First-principles data

crystal	symmetry	theory	energy to give off H2 [eV per molecule]	mass that the first step gives off as H2 [%]
orthorhombic KAlH4	Pnma	r2SCAN	0.50	2.16